Computed values

formula; space group; functional; result
AgBiO3; R-3; r2SCAN; N(EF) 0.15 per eV per atom
HfTiMnFe; #99; r2SCAN; "real part of the dielectric function at 633 nm 2.1; ε2 at 633 nm 14"
ZrPdAu2; Pmmn; r2SCAN; "per-atom electron population of the occupied Zr(4d) states 3.0; occupied Zr 4d band centre relative to EF -3.03 eV; per-atom electron population of the occupied Pd(4d) states 9.3; occupied Pd 4d band centre relative to EF -3.19 eV; per-atom electron population of the occupied Au(5d) states 9.6; occupied Au 5d band centre relative to EF -5.07 eV"
Sc3AlTe6; #36; r2SCAN+rVV10; "mh* along a 0.23 m₀; hole mass parallel to the c-axis 1.1 m₀; mh* along b 3.0 m₀"